At the r2SCAN level, neutral antisite Y on the Mg sublattice (site 1 of 2) in Mg2Y3 (P4/mmm, no. 123) (calculated in a cell of 40 atoms) shows a DOS near EF (about ±0.4 eV) of 1.190 states/eV per atom.
At the r2SCAN level, Co16FeMo (C2/m, no. 12) shows a net magnetization of 1.69 μB/atom.
At the DD-r2SCANH level, manganese hexafluorotitanate (MnTiF6) (R-3, no. 148) shows a calculated largest Eg near the Fermi energy of 5.386 eV, a calculated HOMO-LUMO energy gap ΔEHL of 5.386 eV and a largest local magnetic moment (spin contribution) of 4.487 Bohr magnetons.
According to r2SCAN, a Pb substitutional on Ga in GaRu5Ti4 (P4/mmm, no. 123) (on 1 of 4 sublattice sites) has a lattice parameter a of 3.077 angstrom, a length of lattice vector c of 15.28 angstrom, a mean distance between the dopant and its 14 nearest neighbours of 2.867 angstrom and a ΔV/V (per-atom volumes) of 1.597 %.